Simulation summary

## AlO<sub>3</sub>Sc in Pna2<sub>1</sub>
DD-r2SCANH results
computed bandgap: 7.83 eV

## As<sub>2</sub>CsInZn in Pnma
HSE06+D3 results
computed lowest direct bandgap: 0.81 eV
theoretical density: 6.01 g/cc
energy relative to competing phases: -28 meV atom⁻¹